Computed values

harmonic transition-state theory on rev-vdW-DF2 gives the reaction Ru(EtCp)(dmpd)* + H* → Ru(dmpd)* + EtCpH* on Ru(0001) (EtCpH: 1-ethylcyclopentadiene, dmpd: 2,4-dimethylpentadienyl) (remark: this method missed its lab check on barriers; an adsorbed state has a lower form, perhaps behind a barrier; the path may rise further; only an estimate, as no saddle converged) a common logarithm of the rate constant of the forward reaction in s⁻¹ per site, at 200 °C and unit coverages of 3.7, a common logarithm of the rate constant of the forward reaction in s⁻¹ per site, at 300 °C and unit coverages of 4.9 and a common logarithm of the rate constant of the forward reaction in s⁻¹ per site, at 400 °C and unit coverages of 5.8.